LDA run on erbium-doped HfO2 in the polar Pca2_1 phase, Er on 6.25% of cation sites with compensating V_O on 1.56% of O sites, (001) film at -2% biaxial strain, one quasi-random Hf30Er2O63 cell, single domain, axis 1 the long one and 3 along the polarization as counted from fluorite (remark: not checked against measurements) finished: piezoelectric constant e33 = -0.91 C/m², piezoelectric constant e31 = -0.50 C/m², piezoelectric constant e32 = -1.41 C/m², piezoelectric constant e15 = 0.07 C/m², piezoelectric constant e24 = 0.83 C/m²
HSE06 run on praseodymium-doped ZrO2 in the polar Pca2_1 phase, Pr on 6.25% of cation sites with compensating V_O on 1.56% of O sites, stress-free, one quasi-random Zr30Pr2O63 cell, single domain, axis 1 the long one and 3 along the polarization as counted from fluorite (remark: not checked against measurements) finished: piezoelectric constant e33 = -1.43 C/m², piezoelectric constant e31 = -1.91 C/m², piezoelectric constant e32 = -1.80 C/m², piezoelectric constant e15 = -0.37 C/m², piezoelectric constant e24 = 0.60 C/m²
r2SCAN run on calcium-doped Hf0.5Zr0.5O2 in the polar Pca2_1 phase, Ca on 3.12% of cation sites with compensating V_O on 1.56% of O sites, (111) film at -3% biaxial strain, one quasi-random Zr16Hf15CaO63 cell, single domain, axis 1 the long one and 3 along the polarization as counted from fluorite (remark: not checked against measurements) finished: piezoelectric constant e33 = -2.08 C/m², piezoelectric constant e31 = -0.93 C/m², piezoelectric constant e32 = -2.00 C/m², piezoelectric constant e15 = -0.10 C/m², piezoelectric constant e24 = 0.77 C/m²
PBEsol run on polar orthorhombic (Pca21) Hf0.5Zr0.5O2 with Y on 6.25% of the cation sites and compensating vacancies on 1.56% of the O sites, (001) film at +1% biaxial strain, one quasi-random Hf15Zr15Y2O63 cell, single domain, axis 1 the long one and 3 along the polarization as counted from fluorite (remark: not checked against measurements) finished: piezoelectric constant e33 = -1.59 C/m², piezoelectric constant e31 = -1.77 C/m², piezoelectric constant e32 = -1.56 C/m², piezoelectric constant e15 = -0.33 C/m², piezoelectric constant e24 = 0.61 C/m²
HSE06 run on polar orthorhombic HfO2 (space group Pca2_1) with 6.25% of the cations replaced by Sc and 3.12% by W, stress-free, one quasi-random Hf29Sc2WO64 cell, single domain, axis 1 the long one and 3 along the polarization as counted from fluorite (remark: not checked against measurements) finished: piezoelectric constant e33 = -1.40 C/m², piezoelectric constant e31 = -2.27 C/m², piezoelectric constant e32 = -1.54 C/m², piezoelectric constant e15 = -0.38 C/m², piezoelectric constant e24 = 0.52 C/m²
PBEsol run on strontium-doped ZrO2 in the polar Pca2_1 phase, Sr on 3.12% of cation sites with compensating V_O on 1.56% of O sites, (111) film at +2% biaxial strain, one quasi-random Zr31SrO63 cell, single domain, axis 1 the long one and 3 along the polarization as counted from fluorite (remark: not checked against measurements) finished: piezoelectric constant e33 = -1.33 C/m², piezoelectric constant e31 = -1.97 C/m², piezoelectric constant e32 = -1.97 C/m², piezoelectric constant e15 = -0.40 C/m², piezoelectric constant e24 = 0.72 C/m²
r2SCAN+rVV10 run on beryllium-doped HfO2 in the polar Pca2_1 phase, Be on 3.12% of cation sites with compensating V_O on 1.56% of O sites, (111) film at 0% biaxial strain, one quasi-random Hf31BeO63 cell, single domain, axis 1 the long one and 3 along the polarization as counted from fluorite (remark: not checked against measurements) finished: piezoelectric constant e33 = -1.70 C/m², piezoelectric constant e31 = -1.55 C/m², piezoelectric constant e32 = -1.48 C/m², piezoelectric constant e15 = -0.19 C/m², piezoelectric constant e24 = 0.55 C/m²
PBEsol run on polar orthorhombic (Pca21) Hf0.5Zr0.5O2 with uncompensated vacancies on 1.56% of the O sites, (001) film at +2% biaxial strain, one quasi-random Hf16Zr16O63 cell, single domain, axis 1 the long one and 3 along the polarization as counted from fluorite (remark: not checked against measurements) finished: piezoelectric constant e33 = -2.23 C/m², piezoelectric constant e31 = -2.63 C/m², piezoelectric constant e32 = -1.87 C/m², piezoelectric constant e15 = -0.52 C/m², piezoelectric constant e24 = 0.55 C/m²
LDA run on wurtzite Al0.67Sc0.33N with Ti on 8.33% of the cation sites and C on 8.33% of the anion sites, stress-free, one quasi-random Al28Sc16Ti4C4N44 cell, single domain (remark: not checked against measurements) finished: piezoelectric constant e33 = 3.37 C/m², piezoelectric constant e31 = -0.84 C/m², piezoelectric constant e15 = -0.19 C/m², piezoelectric constant e31,f of a clamped film = -3.90 C/m²
r2SCAN+rVV10 run on wurtzite ZnO with Ca on 8.33% of the cation sites, (0001) film at +3% biaxial strain, one quasi-random Zn44Ca4O48 cell, single domain (remark: not checked against measurements) finished: piezoelectric constant e33 = 2.00 C/m², piezoelectric constant e31 = -0.43 C/m², piezoelectric constant e15 = -0.36 C/m², piezoelectric constant e31,f of a clamped film = -1.90 C/m²
LDA run on Y-doped wurtzite Al0.67Sc0.33N with Y on 2.08% of cation sites, stress-free, one quasi-random Al31Sc16YN48 cell, single domain (remark: not checked against measurements) finished: piezoelectric constant e33 = 2.89 C/m², piezoelectric constant e31 = -0.81 C/m², piezoelectric constant e15 = -0.27 C/m², piezoelectric constant e31,f of a clamped film = -3.05 C/m²
r2SCAN run on wurtzite GaN with Lu on 16.7% of the cation sites, (0001) film at -1% biaxial strain, one quasi-random Ga40Lu8N48 cell, single domain (remark: not checked against measurements) finished: piezoelectric constant e33 = 0.96 C/m², piezoelectric constant e31 = -0.54 C/m², piezoelectric constant e15 = -0.34 C/m², piezoelectric constant e31,f of a clamped film = -0.89 C/m²
r2SCAN run on wurtzite AlN with 8.33% Zn and 8.33% Ti on the cation sublattice, (0001) film at -2% biaxial strain, one quasi-random Al40Zn4Ti4N48 cell, single domain (remark: not checked against measurements) finished: piezoelectric constant e33 = 1.24 C/m², piezoelectric constant e31 = -0.69 C/m², piezoelectric constant e15 = -0.39 C/m², piezoelectric constant e31,f of a clamped film = -1.07 C/m²
LDA run on scandium-doped HfO2 in the polar Pca2_1 phase, Sc on 6.25% of cation sites with compensating V_O on 1.56% of O sites, (111) film at +1% biaxial strain, one quasi-random Hf30Sc2O63 cell, single domain, axis 1 the long one and 3 along the polarization as counted from fluorite (remark: not checked against measurements) finished: piezoelectric constant e33 = -1.16 C/m², piezoelectric constant e31 = -1.30 C/m², piezoelectric constant e32 = -1.28 C/m², piezoelectric constant e15 = -0.17 C/m², piezoelectric constant e24 = 0.71 C/m²
PBEsol run on beryllium-doped ZrO2 in the polar Pca2_1 phase, Be on 3.12% of cation sites with compensating V_O on 1.56% of O sites, (001) film at -2% biaxial strain, one quasi-random Zr31BeO63 cell, single domain, axis 1 the long one and 3 along the polarization as counted from fluorite (remark: not checked against measurements; functionals disagree widely) finished: piezoelectric constant e33 = -1.21 C/m²
r2SCAN+rVV10 run on wurtzite ZnS with Cd on 25% of the cation sites, stress-free, one quasi-random Zn36Cd12S48 cell, single domain (remark: not checked against measurements) finished: piezoelectric constant e33 = 0.31 C/m², piezoelectric constant e31 = -0.21 C/m², piezoelectric constant e15 = -0.16 C/m², piezoelectric constant e31,f of a clamped film = -0.32 C/m²
r2SCAN+rVV10 run on wurtzite GaN with Zn on 4.17% of the cation sites and Si on 4.17% of the cation sites, stress-free, one quasi-random Ga44Zn2Si2N48 cell, single domain (remark: not checked against measurements) finished: piezoelectric constant e33 = 0.79 C/m², piezoelectric constant e31 = -0.44 C/m², piezoelectric constant e15 = -0.31 C/m², piezoelectric constant e31,f of a clamped film = -0.64 C/m²
r2SCAN run on polar orthorhombic ZrO2 (space group Pca2_1) with 6.25% of the cations replaced by La and 6.25% by Ta, stress-free, one quasi-random Zr28La2Ta2O64 cell, single domain, axis 1 the long one and 3 along the polarization as counted from fluorite (remark: not checked against measurements) finished: piezoelectric constant e33 = -1.72 C/m², piezoelectric constant e31 = -2.32 C/m², piezoelectric constant e32 = -1.89 C/m², piezoelectric constant e15 = -0.34 C/m², piezoelectric constant e24 = 0.77 C/m²
LDA run on noncentrosymmetric orthorhombic Pca2₁ polymorph of HfO2, (001) film at -2% biaxial strain, single domain, axis 1 the long one and 3 along the polarization as counted from fluorite (remark: not checked against measurements) finished: piezoelectric constant e33 = -0.92 C/m², piezoelectric constant e31 = -0.77 C/m², piezoelectric constant e32 = -1.42 C/m², piezoelectric constant e15 = 0.01 C/m², piezoelectric constant e24 = 0.85 C/m²
LDA run on indium-doped HfO2 in the polar Pca2_1 phase, In on 18.8% of cation sites with compensating V_O on 4.69% of O sites, stress-free, one quasi-random Hf26In6O61 cell, single domain, axis 1 the long one and 3 along the polarization as counted from fluorite (remark: not checked against measurements; the polar phase is strongly distorted; functionals disagree widely) finished: piezoelectric constant e33 = 0.58 C/m²
r2SCAN+rVV10 run on wurtzite AlN with O on 6.25% of the anion sites and compensating vacancies on 2.08% of the cation sites, (0001) film at +2% biaxial strain, Al47N45O3 cell, single domain (remark: not checked against measurements) finished: piezoelectric constant e33 = 1.88 C/m², piezoelectric constant e31 = -0.56 C/m², piezoelectric constant e15 = -0.20 C/m², piezoelectric constant e31,f of a clamped film = -1.20 C/m²
r2SCAN run on aluminum-doped HfO2 in the polar Pca2_1 phase, Al on 6.25% of cation sites with compensating V_O on 1.56% of O sites, (001) film at +1% biaxial strain, one quasi-random Hf30Al2O63 cell, single domain, axis 1 the long one and 3 along the polarization as counted from fluorite (remark: not checked against measurements) finished: piezoelectric constant e33 = -1.46 C/m², piezoelectric constant e31 = -2.52 C/m², piezoelectric constant e32 = -1.49 C/m², piezoelectric constant e15 = -0.49 C/m², piezoelectric constant e24 = 0.75 C/m²
r2SCAN+rVV10 run on polar orthorhombic ZrO2 (space group 29) with a cation-site Ti fraction of 9.38%, stress-free, one quasi-random Zr29Ti3O64 cell, single domain, axis 1 the long one and 3 along the polarization as counted from fluorite (remark: not checked against measurements) finished: piezoelectric constant e33 = -2.58 C/m², piezoelectric constant e31 = -3.59 C/m², piezoelectric constant e32 = -2.92 C/m², piezoelectric constant e15 = -0.52 C/m², piezoelectric constant e24 = 0.63 C/m²
r2SCAN run on wurtzite Al0.67Sc0.33N with B on 16.7% of the cation sites, (0001) film at +3% biaxial strain, one quasi-random Al24Sc16B8N48 cell, single domain (remark: not checked against measurements) finished: piezoelectric constant e33 = 3.03 C/m², piezoelectric constant e31 = -0.41 C/m², piezoelectric constant e15 = -0.16 C/m², piezoelectric constant e31,f of a clamped film = -2.59 C/m²